| Crystal | System | Functional | Remark | Result |
|---|---|---|---|---|
| a free-standing (101) film of 6 cation layers cut from polar orthorhombic (Pmn21) HfO2 | indexed on a 3.4 × 5.1 × 3.8 Å cell, with 1 H2O taken up on each face per 26 Å² cell, faces named by its polarization as cut | one-shot HSE06 on r²SCAN+rVV10 orbitals and geometries | not checked against measurements; the film left that phase as it relaxed, and what it became depends on the search; sensitive to the arrangement of H; the k-mesh can miss a band edge | ionization energy I at the face with positive polarization charge 7.48 eV; ionization potential (IP) of the negative polar face 7.81 eV; E_vac − E_CBM at the positive polar face 1.44 eV; electron affinity χ of the negatively poled surface 1.77 eV; calculated bandgap energy (counting any surface states) 6.0 eV |
| substrate-free Hf0.5Zr0.5O2 film 8 cation layers thick, cut parallel to the (-111) plane of the monoclinic P21/c crystal | Hf and Zr ordered in alternating planes, 4 × (O → 2 F) per face per 44 Å² surface cell | one-shot HSE06 on r²SCAN+rVV10 orbitals and geometries | this method missed its lab check; the k-mesh can miss a band edge | ionization energy (IE) from the bulk VBM to the mean vacuum level of the two faces 10.32 eV |
| free-standing (101) slab of tetragonal (P42/nmc) ZrO2 with 6 cation layers | indices referred to a 3.6 × 3.6 × 5.2 Å cell, clean surfaces, 2 Dy substituting for Zr and 1 O vacancy per 45 Å² surface cell, dopants in the second cation layer from the surface | one-shot HSE06 on r²SCAN+rVV10 orbitals and geometries | not checked against measurements; the k-mesh can miss a band edge; 4f levels left out | IP (surface near the dopants) 6.86 eV; energy from the valence band maximum to the vacuum level at the far face 7.88 eV; electron affinity Eea of the film face nearer the dopant atoms 1.49 eV; EA (far face) 2.51 eV; calculated bandgap energy (counting any surface states) 5.4 eV |
| freestanding (101)-oriented ZrO2 thin film 8 cation layers thick, cut from the ferroelectric orthorhombic Pca2_1 phase | c-axis polarization, 3 NH3 added to each side of the slab, in-plane cell area 37 Å² | r²SCAN+rVV10 | the same calculation in HSE06 missed its lab check; it may have no barrier to the lower form; sensitive to the arrangement of H; only metastable; the k-mesh can miss a band edge | ionisation energy from the bulk band edge (polarisation's negative face) 5.39 eV |